Simulation summary

Within r2SCAN, Be substituting for Co in C15 NbCo2 (Fd-3m) (1 in 16) is found to have a substitution energy of -0.81 eV.
Pd at the Sb position (Pd_Sb) in Sb₂Se₂Te (R-3m) (1 in every 14 substituted) was studied in SevenNet-0 (machine-learned potential) (remark: doubtful: it includes the strain energy of another functional's geometry), where its substitution energy equals -0.12 eV.
Te at the Bi position (Te_Bi) (next to 4 Bi and 4 La) in LaGaBi₂ (P6/mmm) (1 in every 24 substituted) was studied in r2SCAN-L (remark: doubtful: it includes the strain energy of another functional's geometry), where its substitution energy equals -0.78 eV.
Ag at the vanadium position (Ag_V) in C15 TaV₂ (Fd-3m) (1 in every 16 substituted) was studied in PBEsol, where its substitution energy equals 0.66 eV.
Sb at the As position (Sb_As) (site 1 of 2) in B₅N₃As₂ (Cm) (1 in every 6 substituted) was studied in LDA (remark: doubtful: it includes the strain energy of another functional's geometry), where its substitution energy equals 3.12 eV.
Zn substituting for Pd in MgPtPd2 (P4/mmm) (1 in 16) was studied in PBEsol, where its substitution energy equals -0.75 eV.
Si substituting for Ge in PdNiGe (P4/nmm) (1 in 8) was studied in HSE06, where its substitution energy equals -0.57 eV.
Mo at the Si position (Mo_Si) in Ta₂Si (I4/mcm) (1 in every 8 substituted) was studied in r2SCAN, where its substitution energy equals 3.16 eV.
Bi at the Ge position (Bi_Ge) (site 4 of 5) in SnGe₅ (P6₃mc) (1 in every 40 substituted) was studied in OFR2 (remark: doubtful: it includes the strain energy of another functional's geometry), where its substitution energy equals 0.83 eV.
Nb at the Bi position (Nb_Bi) in rhombohedral BiFeO₃ (R3c) (1 in every 8 substituted) was studied in BEEF-vdW (remark: doubtful: it includes the strain energy of another functional's geometry), where its substitution energy equals -2.93 eV.
Within PBEsol, As at the S position (As_S) (site 1 of 2) in KIrS₂ (R3m) (1 in every 14 substituted) is found to have a substitution energy of 1.51 eV.
Ni at the Ge position (Ni_Ge) in ZrGeO₄ (I4₁/a) (1 in every 4 substituted) was studied in PBEsol (remark: doubtful), where its substitution energy equals 5.05 eV.
Within PET-OMat-S+D3(BJ) (machine-learned potential), Sb at the Se position (Sb_Se) in AgSe₂NbO₇ (Cmcm) (1 in every 8 substituted) is found to have a substitution energy of -0.98 eV.
Within MACE-MPA-0 (machine-learned potential), Ru substituting for Nb in Nb (Im-3m) (1 in 32) is found to have a substitution energy of -1.13 eV.
Pb substituting for Fe (site 2 of 2) in RbKFe2Se4 (C2) (1 in 8) was studied in HSE06, where its substitution energy equals 1.64 eV.
Cu substituting for Zn (site 1 of 4) in Mg3HgZn4Te8 (P3m1) (1 in 12) was studied in HSE06 (remark: doubtful: it includes the strain energy of another functional's geometry), where its substitution energy equals 1.65 eV.
Se at the S position (Se_S) (site 3 of 3) in CdHg₂S₃ (Cc) (1 in every 18 substituted) was studied in HSE06 (remark: doubtful: it includes the strain energy of another functional's geometry), where its substitution energy equals -0.06 eV.
Within r2SCAN, In at the Zn position (In_Zn) (6-fold site) in Nb₆Zn₇ (R-3m) (1 in every 28 substituted) is found to have a substitution energy of 0.31 eV.
Within r2SCAN+rVV10, Mo at the Zr position (Mo_Zr) in Ba₂ScZrO₆ (Fm-3m) (1 in every 4 substituted) is found to have a substitution energy of -0.33 eV.
Sn at the Ge position (Sn_Ge) in Ag₂GeS₃ (Cmc2₁) (1 in every 6 substituted) was studied in r2SCAN+D3(BJ)+SOC (remark: doubtful: it includes the strain energy of another functional's geometry), where its substitution energy equals -0.04 eV.
Within LAK, Pb at the In position (Pb_In) in InGa₂As₃ (P1) (1 in every 6 substituted) (remark: doubtful: it includes the strain energy of another functional's geometry) is found to have a substitution energy of 1.50 eV.
Within rev-vdW-DF2, As at the S position (As_S) (site 4 of 4) in W₂VReS₈ (Pmm2) (1 in every 16 substituted) (remark: doubtful: it includes the strain energy of another functional's geometry) is found to have a substitution energy of 2.05 eV.
Pt substituting for Ni (site 2 of 3) in Y2Ni4Ge3Si (P-4m2) (1 in 16) was studied in PET-OMat-S (machine-learned potential), where its substitution energy equals -0.56 eV.
Te substituting for Sb (site 1 of 6) in In5Al3As2Sb6 (Pm) (1 in 12) was studied in SOGGA (remark: doubtful), where its substitution energy equals -0.02 eV.
Within SevenNet-l3i5 (machine-learned potential), Zn at the Mg position (Zn_Mg) in Mg₂ScPd₂ (P-3m1) (1 in every 12 substituted) is found to have a substitution energy of 0.12 eV.
Within PET-OMat-S (machine-learned potential), Sn at the Sb position (Sn_Sb) in ordered AlAs₀.₇₅Sb₀.₂₅ (I-42m) (1 in every 4 substituted) is found to have a substitution energy of 1.27 eV.
H substituting for O (2-fold site) in Ba3CaGe2O8 (P-3m1) (1 in 16) was studied in HSE06, where its substitution energy equals 5.66 eV.
Within MACE-MPA-0 (machine-learned potential), P at the C position (P_C) (next to 4 Ge) in ordered Sn₀.₅Ge₂.₅C (Cm) (1 in every 8 substituted) is found to have a substitution energy of -1.73 eV.
Pb at the Sb position (Pb_Sb) (site 4 of 6) in a sheet of Sb₂SSeTe (1 in every 18 substituted) was studied in optB86b-vdW (remark: doubtful: it includes the strain energy of another functional's geometry), where its substitution energy equals 0.30 eV.
Within r2SCAN, Zr at the Nb position (Zr_Nb) in Nb₂MoCo (Fm-3m) (1 in every 16 substituted) is found to have a substitution energy of -0.08 eV.
K at the Ba position (K_Ba) in BaPbSn₂O₆ (Pmm2) (1 in every 4 substituted) was studied in PBEsol, where its substitution energy equals 4.47 eV.
Zn at the Mg position (Zn_Mg) in Ba₂MgPtO₆ (Fm-3m) (1 in every 4 substituted) was studied in PBEsol, where its substitution energy equals 3.09 eV.